Q: What does Stillinger-Weber (force field) give for Cd₄SSeTe₂ (P4̄2m) (+2.25% shear, axes [001] and [100])?
A: The lowest optical-branch frequency at the BZ center (negative for an imaginary mode) is 78.40 1/cm.

Task: estimate the DFT-PBEsol result for PbSi2CGe2 (P3m1) (+1% biaxial strain in the (11-20) plane).
Answer: lowest optical-branch frequency at the BZ center (negative for an imaginary mode) 56.51 1/cm

Task: estimate the hybrid DFT (HSE06) result for platinum monogermanide (P2$_{1}$3).
Answer: lowest optical-branch frequency at the BZ center (negative for an imaginary mode) 28.18 1/cm

Q: What does DFT-PBEsol give for FeV$_{3}$ (Pm$\bar{3}$n) (-2.25% biaxial strain in the (001) plane, other dimensions held)?
A: The lowest optical-branch frequency at the BZ center (negative for an imaginary mode) is 185.6 1/cm.

Q: What does DFT-PBEsol give for BeMgTe$_{3}$Zn (P3m1)?
A: The lowest optical-branch frequency at the BZ center (negative for an imaginary mode) is 34.37 1/cm, the direction-averaged optical dielectric constant is 7.319, the κ$_{l}$,avg (300 K) is 9.960 W/(m·K), the lattice contribution to the thermal conductivity normal to the c axis at 300 K is 11.26 W/(m·K), the lattice thermal conductivity parallel to c (300 K) is 7.353 W/(m·K) and the isotopically pure lattice thermal conductivity κ$_{pure}$ at 300 K, averaged over x, y and z is 10.49 W/(m·K).

Task: estimate the MACE-MPA-0 (machine-learned potential) result for CMgScSnTi (Pmmm) (+2.25% uniaxial strain along [010]).
Answer: lowest optical-branch frequency at the BZ center (negative for an imaginary mode) 99.81 1/cm

Task: estimate the PET-OMAD-S (machine-learned potential) result for PdAuZn (I4mm) (+1.5% biaxial strain in the (001) plane).
Answer: lowest optical-branch frequency at the BZ center (negative for an imaginary mode) 103.3 1/cm

Task: estimate the PET-OMAD-S (machine-learned potential) result for Ti4C2SbP (P-6m2).
Answer: lowest optical-branch frequency at the BZ center (negative for an imaginary mode) 101.3 1/cm

Task: estimate the DFT-PBEsol result for AuLaSn (P6$_{3}$mc).
Answer: lowest optical-branch frequency at the BZ center (negative for an imaginary mode) 56.40 1/cm

Task: estimate the DFT (r2SCAN) result for CdCl$_{2}$F$_{2}$Rb$_{2}$ (I4/mmm) (at 4.5 GPa).
Answer: lowest optical-branch frequency at the BZ center (negative for an imaginary mode) 61.00 1/cm, direction-averaged optical dielectric constant 2.644, isotropically averaged refractive index n(λ → ∞) 1.626 and n$_{e}$ − n$_{o}$ 0.059

Task: estimate the PET-MAD-S 1.6 (machine-learned potential) result for BHg$_{2}$LiSe$_{4}$ (I$\bar{4}$) (-3% biaxial strain in the (001) plane).
Answer: lowest optical-branch frequency at the BZ center (negative for an imaginary mode) 30.69 1/cm

Q: What does DFT-PBEsol give for zirconium(II) oxide (P4/nmm)?
A: The lowest optical-branch frequency at the BZ center (negative for an imaginary mode) is 163.6 1/cm.

Task: estimate the DFT (r2SCAN) result for Ge4S2SeTe (Cm) (at 0.5 GPa).
Answer: lowest optical-branch frequency at the BZ center (negative for an imaginary mode) 57.34 1/cm

Q: What does DFT-PBEsol give for Ga$_{2}$NiRh$_{3}$ (P$\bar{3}$m1) (+0.75% shear strain between [0001] and [11-20])?
A: The lowest optical-branch frequency at the BZ center (negative for an imaginary mode) is 102.0 1/cm.

Q: What does hybrid DFT (HSE06) give for Ga$_{3}$InP$_{2}$Sb$_{2}$ (Pm)?
A: The lowest optical-branch frequency at the BZ center (negative for an imaginary mode) is 26.11 1/cm.

Q: What does PET-OMat-S (machine-learned potential) give for CdMg$_{3}$Zn (Imm2) (at 1.5 GPa)?
A: The lowest optical-branch frequency at the BZ center (negative for an imaginary mode) is 23.27 1/cm.